First-principles data

With r2SCAN, we obtain for Ba2NdRuO6 (C2/m) a ρ of 6.66 g/cm^3 and a ΔE vs. competing phases of -42 meV/atom.
Calculations on VPt3 (Pm-3m) with r2SCAN yield a ρ of 17.83 g/cm^3, a ΔE vs. competing phases of -22 meV/atom, a cohesive energy of 5.95 eV atom⁻¹ and an electronic density of states at the Fermi level N(E$_{F}$) of 0.95 per eV per atom.
Calculations on Fe$_{5}$Al$_{6}$ (I4/mmm, #139) with r2SCAN yield a ρ of 5.40 g/cm^3, a ΔE vs. competing phases of 53 meV/atom, a cohesive energy of 4.28 eV atom⁻¹ and an electronic density of states at the Fermi level N(E$_{F}$) of 0.36 per eV per atom.
With r²SCAN+rVV10, we obtain for BaCu$_{2}$Te$_{2}$ (Pnma, #62) a ρ of 6.81 g/cm^3, a ΔE vs. competing phases of 16 meV/atom and a cohesive energy of 3.97 eV atom⁻¹.
Calculations on Gd2O2Te (I4/mmm) with r2SCAN yield a ρ of 7.95 g/cm^3, a ΔE vs. competing phases of -146 meV/atom and a cohesive energy of 6.39 eV atom⁻¹.
With r2SCAN, we obtain for Ba3Nb2O7 (I4/mmm) a ρ of 6.50 g/cm^3, a cohesive energy of 6.31 eV atom⁻¹ and an electronic density of states at the Fermi level N(E$_{F}$) of 0.23 per eV per atom.
With r²SCAN+rVV10, we obtain for AgIn$_{3}$As$_{2}$Se$_{2}$ (P$\bar{4}$m2, #115) a ρ of 5.66 g/cm^3, a ΔE vs. competing phases of 11 meV/atom and a cohesive energy of 3.25 eV atom⁻¹.
With r2SCAN, we obtain for sulvanite-type copper tantalum telluride a ρ of 6.91 g/cm^3, a ΔE vs. competing phases of -91 meV/atom and a cohesive energy of 3.92 eV atom⁻¹.
With r2SCAN, we obtain for TaNiH$_{3}$ (Cmcm, #63) a ρ of 11.42 g/cm^3, a ΔE vs. competing phases of 45 meV/atom, a cohesive energy of 4.04 eV atom⁻¹ and an electronic density of states at the Fermi level N(E$_{F}$) of 0.23 per eV per atom.
With r2SCAN, we obtain for sodium octafluoroprotactinate(V) (Na$_{3}$PaF$_{8}$) (I4/mmm, #139) a ρ of 4.72 g/cm^3, a ΔE vs. competing phases of -46 meV/atom and a cohesive energy of 5.00 eV atom⁻¹.
Calculations on zinc selenate (ZnSeO$_{4}$) (I$\bar{4}$, #82) with r2SCAN yield a ρ of 3.45 g/cm^3 and a cohesive energy of 3.57 eV atom⁻¹.
Calculations on Mn$_{3}$Ga$_{2}$O$_{8}$ (C2/m, #12) with r2SCAN yield a ρ of 5.22 g/cm^3, a ΔE vs. competing phases of 80 meV/atom and a cohesive energy of 4.92 eV atom⁻¹.